First-principles data

According to r2SCAN+rVV10, BaMg2As2 (Fddd, #70) has an EFG V_zz (Ba) of 8.57 ×10²¹ V/m², a Ba quadrupolar asymmetry parameter η_Q of 0.85, an absolute value of eQV_zz/h at the barium nucleus of 48.9 MHz, a highest Ba NQR frequency of 27.2 MHz, an EFG V_zz (Mg) of -0.56 ×10²¹ V/m² and a Mg quadrupolar asymmetry parameter η_Q of 0.65.
At the r2SCAN level, Tb2Ti2O5S2 (I4/mmm, #139) shows an EFG V_zz (Ti) of 2.79 ×10²¹ V/m², a Ti quadrupolar asymmetry parameter η_Q of 0.00, an absolute value of eQV_zz/h at the titanium nucleus of 16.7 MHz, a highest Ti NQR frequency of 3.57 MHz, an EFG V_zz (S) of 0.87 ×10²¹ V/m² and a S quadrupolar asymmetry parameter η_Q of 0.00.
According to r2SCAN, HfIr2Si2 (P4/nmm, #129) has an EFG V_zz (Hf) of 13.3 ×10²¹ V/m², a Hf quadrupolar asymmetry parameter η_Q of 0.00, an absolute value of eQV_zz/h at the hafnium nucleus of 1085 MHz and a highest Hf NQR frequency of 233 MHz.
According to r2SCAN, CuTi4Se8 (F-43m, #216) has an EFG V_zz (Cu) of 0.00 ×10²¹ V/m², an EFG V_zz (Ti) of 1.74 ×10²¹ V/m², a Ti quadrupolar asymmetry parameter η_Q of 0.00, an absolute value of eQV_zz/h at the titanium nucleus of 10.4 MHz and a highest Ti NQR frequency of 2.23 MHz.
According to r2SCAN, Y3Rh9Ga3Si2 (P-62m) has an EFG V_zz (Si) of -1.26 ×10²¹ V/m² and a Si quadrupolar asymmetry parameter η_Q of 0.00.
According to r2SCAN, HfZnGe (I4/mmm, #139) has an EFG V_zz (Hf) of -1.05 ×10²¹ V/m², a Hf quadrupolar asymmetry parameter η_Q of 0.00, an absolute value of eQV_zz/h at the hafnium nucleus of 85.7 MHz, a highest Hf NQR frequency of 18.4 MHz, an EFG V_zz (Zn) of 2.72 ×10²¹ V/m² and a Zn quadrupolar asymmetry parameter η_Q of 0.29.
According to r2SCAN, Sr3NiZn2 (Pnma) has an EFG V_zz (Ni) of 1.51 ×10²¹ V/m², a Ni quadrupolar asymmetry parameter η_Q of 0.01, an absolute value of eQV_zz/h at the nickel nucleus of 5.91 MHz and a highest Ni NQR frequency of 2.96 MHz.
According to r2SCAN, Rb3KMg2Sn2 (Pm, #6) has an EFG V_zz (K) of -0.99 ×10²¹ V/m², a K quadrupolar asymmetry parameter η_Q of 0.59, an absolute value of eQV_zz/h at the potassium nucleus of 1.45 MHz, a highest K NQR frequency of 0.764 MHz, an EFG V_zz (Mg) of -4.03 ×10²¹ V/m² and a Mg quadrupolar asymmetry parameter η_Q of 0.09.
According to r2SCAN+rVV10, Tl3Bi2Cl9 (P321, #150) has an EFG V_zz (Bi) of -5.70 ×10²¹ V/m², a Bi quadrupolar asymmetry parameter η_Q of 0.00, an absolute value of eQV_zz/h at the bismuth nucleus of 58.1 MHz and a highest Bi NQR frequency of 9.69 MHz.
According to r2SCAN, MnSn3S6 (P21/m) has an EFG V_zz (Mn) of 2.40 ×10²¹ V/m², a Mn quadrupolar asymmetry parameter η_Q of 0.64, an absolute value of eQV_zz/h at the manganese nucleus of 19.1 MHz and a highest Mn NQR frequency of 5.37 MHz.
According to r2SCAN+rVV10, Na2TlBr5 (Cmcm, #63) has an EFG V_zz (Na) of 0.61 ×10²¹ V/m², a Na quadrupolar asymmetry parameter η_Q of 0.73, an absolute value of eQV_zz/h at the sodium nucleus of 1.54 MHz, a highest Na NQR frequency of 0.832 MHz, an EFG V_zz (Tl) of 27.2 ×10²¹ V/m² and a Tl quadrupolar asymmetry parameter η_Q of 0.10.
According to r2SCAN, KIn4 (I4/mmm, #139) has an EFG V_zz (K) of 0.44 ×10²¹ V/m², a K quadrupolar asymmetry parameter η_Q of 0.00, an absolute value of eQV_zz/h at the potassium nucleus of 0.636 MHz and a highest K NQR frequency of 0.318 MHz.
According to r2SCAN+rVV10, C5H13ClN2O2 (P21, #4) has an EFG V_zz (Cl) of -1.73 ×10²¹ V/m², a Cl quadrupolar asymmetry parameter η_Q of 0.39, an absolute value of eQV_zz/h at the chlorine nucleus of 3.41 MHz and a highest Cl NQR frequency of 1.75 MHz.
According to r2SCAN+U, EuMn7O12 (Im-3, #204) has an EFG V_zz (O) of -7.30 ×10²¹ V/m², an O quadrupolar asymmetry parameter η_Q of 0.53, an absolute value of eQV_zz/h at the oxygen nucleus of 4.52 MHz and a highest O NQR frequency of 1.29 MHz.
At the r2SCAN level, Y4Pd3Zn (Pmm2, #25) shows an EFG V_zz (Zn) of 4.46 ×10²¹ V/m², a Zn quadrupolar asymmetry parameter η_Q of 0.35, an absolute value of eQV_zz/h at the zinc nucleus of 13.2 MHz and a highest Zn NQR frequency of 3.86 MHz.
According to r2SCAN, RaSnTeO6 (P312, #149) has an EFG V_zz (Ra) of -28.9 ×10²¹ V/m², a Ra quadrupolar asymmetry parameter η_Q of 0.00, an EFG V_zz (Sn) of 4.87 ×10²¹ V/m², a Sn quadrupolar asymmetry parameter η_Q of 0.00, an EFG V_zz (Te) of 1.82 ×10²¹ V/m² and a Te quadrupolar asymmetry parameter η_Q of 0.00.